Calculated properties

With HSE06 with spin-orbit coupling, we obtain for tetragonal BiOI in P4/nmm a SOC-included electronic gap at the HSE06 level of 1.89 eV and an E_inv (HSE06, negative for inverted bands) of 1.96 eV.